Computed values

formula  case  functional  remark  ¹⁷O isotropic hyperfine coupling constant [MHz]  ¹⁷O HFC tensor principal value of least magnitude [MHz]  principal ¹⁷O HFCC (middle in magnitude) [MHz]  oxygen-17 principal hyperfine parameter A of largest magnitude [MHz]
amorphous Ga-Zn oxide (Ga:Zn = 2:1)  O atom (neighbours Ga at 1.83 Å (which has 5 O), Ga at 1.83 Å (3 O), Zn at 1.97 Å (3 O); 2.46 Å from the defect) at an O vacancy holding two H (charge +1; as two H on metals; the missing O was bonded to 2 Ga and 1 Zn; nearest metals Zn at 1.8 Å, Ga at 1.9 Å, Ga at 2.2 Å, Ga at 3.0 Å and Ga at 3.3 Å)  LAK on r2SCAN geometries  a learned potential made the glass; the structure isn't a minimum in HSE06; this form is never the stable one in HSE06  -29.2  -20.4  -20.8  -46.4